First-principles data

When an O vacancy near the interface of amorphous HfO2 on amorphous In2O3 (0.6 Å into the amorphous In2O3 from interface 1, at a site bonded to 1 Hf + 2 In) is calculated with r²SCAN (remark: one site in one model; one charge is only metastable; the glass itself may hold the carrier; a lower state of another sort isn't counted; a lower structure may be missing; the same calculation in HSE06 missed its lab check), the transition level above valence band of amorphous In2O3 (+2/+1) is 1.90 eV and the transition level above valence band of amorphous In2O3 (+2/0) is 1.54 eV.